r2SCAN run on Cl4Cu7S3 [R3, No. 146] finished: contrast of the reflectance between polarisations at 555 nm = 2 points
r2SCAN run on Ti8O5N3F8 [P4/mmm] finished: contrast of the reflectance between polarisations at 555 nm = 7 points
r2SCAN run on BaI12Rb12Sn5 [P3m1, No. 156], wavelength: 555, thickness: 200 finished: contrast of the reflectance between polarisations at 555 nm = 2 points
r2SCAN run on Cs8Po [I4/m, No. 87], wavelength: 555, thickness: 200 finished: contrast of the reflectance between polarisations at 555 nm = 2 points
r2SCAN run on CaTm5MgS8 [Immm] finished: contrast of the reflectance between polarisations at 555 nm = 9 points
r2SCAN+rVV10 run on Ba3Bi3KO12Sn [R-3m, No. 166] finished: contrast of the reflectance between polarisations at 555 nm = 1 points
r2SCAN run on GeMnSr8 [P4/nmm, No. 129], wavelength: 555, thickness: 10 finished: contrast of the reflectance between polarisations at 555 nm = 4 points
r2SCAN run on CaNd3Te4 [Pm-3m] finished: contrast of the reflectance between polarisations at 555 nm = 0 points